Calculated properties

Task: estimate the r2SCAN result for a Zn-on-In substitution next to a vacancy on the In sublattice in cubic indium sesquioxide (on In bonded to 6 O at 2.18 Å on average and In bonded to 6 O at 2.19 Å on average, magnetization 2 μB per cell at charge 0 and 1 μB per cell at charge -1) (remark: one vibration describes it poorly; such values missed their lab check).
Answer: Huang Rhys factor (charge 0, from the geometry of charge -1) 30, effective phonon energy (charge 0, along the 0/-1 configuration coordinate) 19 meV and effective phonon energy (charge -1, along the 0/-1 configuration coordinate) 30 meV